DFT results

## Sr3SeF3 [R-3], O_{F} center, substituted fraction x = 1/12
r²SCAN+D3(BJ) results
net spin moment of the cell: 1 μB
largest spin moment on one atom: 0.021 μB

## InMn2GaO6 [R3], Pb_{Ga} center, substituted fraction x = 1/4
DFT-LDA results
net spin moment of the cell: 31 μB
largest spin moment on one atom: 4.172 μB

## Sn2TiO4 [P4_2/mbc], As_{O} center (next to 1 Sn and 2 Ti), substituted fraction x = 1/16
v2-sregTM results
remark: doubtful: the moment doesn't fit the electron count, so bands are partly filled on this k-mesh
net spin moment of the cell: 0.831 μB
largest spin moment on one atom: 0.157 μB

## Cs2NaErF6 [I4/mmm], K_{Cs} center, substituted fraction x = 1/6
DFT (PBEsol) results
remark: not the ground state; doubtful: a reported test of magnetic order or of stability may not show what is said of it
net spin moment of the cell: 9 μB

## fergusonite LaNbO4 [C2/c], Ru substituting for Nb, 12.5% Ru
DFT (r2SCAN) results
net spin moment of the cell: 1 μB
largest spin moment on one atom: 0.540 μB

## Na3MoO3F3 [R3], V_{Na}⁰ center (site 3 of 3), 30 atoms/cell
r²SCAN+D3(BJ)-ATM results
net spin moment of the cell: 1 μB
largest spin moment on one atom: 0.259 μB

## Na2FeSe2 [Ibam], Fe_{i}⁰ center, 30 atoms/cell
DFT-LDA results
remark: not the ground state
net spin moment of the cell: 26 μB
largest spin moment on one atom: 3.072 μB

## LiRuBi2O6 [P2_1/c], Sn_{Bi} center, substituted fraction x = 1/8
DFT (r2SCAN) results
remark: not the ground state
net spin moment of the cell: 11 μB
largest spin moment on one atom: 1.650 μB

## M-type LuTaO4 [C2/c], Cd_{Lu} center, substituted fraction x = 1/4
DFT (PBEsol) results
net spin moment of the cell: 0.925 μB
largest spin moment on one atom: 0.090 μB

## Al6PAs3Sb2 [P3m1], V_{Sb}⁰ center (site 1 of 2), 48 atoms/cell
AM05 results
remark: doubtful: the moment doesn't fit the electron count, so bands are partly filled on this k-mesh
net spin moment of the cell: 0.824 μB
largest spin moment on one atom: 0.062 μB

## Cs2HfBrI5 [I4mm], Hf_{i}⁰ center, 36 atoms/cell
DFT (r2SCAN) results
net spin moment of the cell: 2 μB
largest spin moment on one atom: 0.581 μB

## Lu2Te3 [Fddd], V_{Lu}⁰ center (site 2 of 2), 40 atoms/cell
r²SCAN+D3(BJ) results
remark: doubtful
net spin moment of the cell: 0.201 μB
largest spin moment on one atom: 0.048 μB

## HfMn4Al [F-43m], V_{Al}⁰ center, 24 atoms/cell
DFT (PBEsol) results
remark: doubtful
net spin moment of the cell: 0.006 μB
largest spin moment on one atom: 0.002 μB

## Hf3N2O3 [Cmc2_1], N_{i}⁰ center, 32 atoms/cell
r²SCAN+D3(BJ)-ATM results
net spin moment of the cell: 1 μB
largest spin moment on one atom: 0.224 μB

## VRu2Si [P4/mmm], Ta_{V} center, substituted fraction x = 1/8
DFT (r2SCAN) results
remark: doubtful
net spin moment of the cell: 7.712 μB

## Ca3Bi2Sb [P6_3/mcm], Ti_{Ca} center, 16.7% Ti doping
hybrid DFT (HSE06) results
remark: doubtful: a missing or small moment may come from starting with too little spin, or none
net spin moment of the cell: 0.000 μB
largest spin moment on one atom: 0.000 μB

## orthorhombic BeSiN2 [Pna21], Rh substituting for Si, 1 in 8
DFT (PBEsol) results
net spin moment of the cell: 1 μB
largest spin moment on one atom: 0.396 μB

## Bi3NbO7 [C222_1], V_{Nb}⁰ center, 44 atoms/cell
DFT (r2SCAN) results
net spin moment of the cell: 1 μB
largest spin moment on one atom: 0.152 μB

## TiVCl6 [C2/m], Cd_{V} center, substituted fraction x = 1/4
rVV10 results
net spin moment of the cell: 3 μB
largest spin moment on one atom: 2.072 μB

## Ca2SnO4 [Imma], In substituting for Sn, 1 in 4
TASK results
remark: doubtful: the moment doesn't fit the electron count, so bands are partly filled on this k-mesh
net spin moment of the cell: 0.889 μB
largest spin moment on one atom: 0.155 μB

## RuAl2 [I4/mmm], Co substituting for Al, 1 in 32
r²SCAN+rVV10 results
remark: doubtful: the moment doesn't fit the electron count, so bands are partly filled on this k-mesh
net spin moment of the cell: 0.707 μB
largest spin moment on one atom: 1.450 μB

## GeSi11 [R3], V_{Si}⁰ center (site 3 of 7), 48 atoms/cell
mBEEF results
net spin moment of the cell: 2 μB
largest spin moment on one atom: 0.207 μB

## chalcopyrite AgAlSe2, Co_{Al} center, 25% Co doping
hybrid DFT (HSE06) results
remark: doubtful
net spin moment of the cell: 2 μB

## titanite-type CaGe2O5 [C2/c], Bi_{Ge} center (4-fold site), substituted fraction x = 1/8
SOGGA11 results
remark: doubtful: the moment doesn't fit the electron count, so bands are partly filled on this k-mesh
net spin moment of the cell: 0.781 μB
largest spin moment on one atom: 0.134 μB